DFT results

formula  case  method  remark  ⁶⁷Zn C_Q [MHz]  asymmetry parameter of the nuclear quadrupole interaction
low-density amorphous InGaZnO4 (5.53 g/cm³)  Zn atom (neighbours O at 1.93, 1.99 and 2.04 Å; H at 1.76 Å; nearest metal Zn at 3.02 Å; 1.76 Å from the defect) at an O vacancy holding two H (charge +2; as one H on metal and a hydroxyl; the missing O was bonded to 1 In, 1 Ga and 1 Zn; nearest metals Zn at 1.9 Å, In at 2.1 Å, Ga at 2.7 Å, Zn at 3.4 Å and Zn at 3.4 Å)  LAK on r2SCAN geometries  such values missed their lab check; a learned potential made the glass  -19.8  0.45